Simulation summary

optB86b-vdW on r2SCAN geometries predicts that solute Ni atoms in ScAl intermetallic (space group No. 221) (chemical potentials bounded by the elemental phases or spontaneous vacancy formation, competing compounds not considered) (remark: the same calculation in r2SCAN missed its lab check; may not be converged with the cell's size; this route is in doubt) has an equilibrium activation energy of diffusion by Sc vacancies, from its most stable site (Sc-rich) of 3.81 eV and an equilibrium activation energy of diffusion by Sc vacancies, from its most stable site (Al-rich) of 1.81 eV.